Simulation summary

formula; symmetry; system; method; result
strontium beryllium phosphide (SrBe2P2); P-3m1, #164; -; LAK; "theoretical smallest direct band-gap energy Eg,dir 1.64 eV; theoretical fundamental gap including spin–orbit effects 1.17 eV"
BeAl2SiN4; Pc, #7; -; HSE06; theoretical smallest direct band-gap energy Eg,dir 6.54 eV
Zr5Mn intermetallic; Cmmm, #65; -; r2SCAN; "shear modulus μ 47 GPa; Young modulus 122 GPa"
barium strontium oxide (Ba3Sr4O7); Immm, #71; -; HSE06; theoretical bandgap 3.8 eV
lithium lanthanum iron oxide (LiLa2FeO6); R-3, #148; (10-14) surface plane; r2SCAN; E_surf 1.1 J/m^2
nickel platinum silicide (Ni3PtSi4); P2_1/m, #11; -; r2SCAN; total magnetic moment per atom 0.0 μ_B/atom
lithium nickel aluminum oxide (LiNi3AlO5); C2/m, #12; -; HSE06; volume per atom 9 Å³ per atom
potassium thallium sulfide (KTlS); P2_1/m, #11; -; AFQMC on cohesion (with the RPA's size correction); "E_coh (AFQMC) 2.908 eV/atom; proportion of the cohesion energy arising from correlation effects 44 %"
YAlTeO6; P-31c, #163; -; r2SCAN; theoretical smallest direct band-gap energy Eg,dir 4.57 eV
SeF6; R-3, #148; -; r2SCAN+rVV10; volume per atom 13 Å³ per atom
MgAl2SiN4(2 3 0); Pmn2_1, #31; -; r2SCAN+rVV10; E_surf 2.4 J/m^2
hafnium cobalt arsenide (Hf2CoAs); P2_1/m, #11; (1 1 1) surface plane; r2SCAN; E_vac − EF 4.0 eV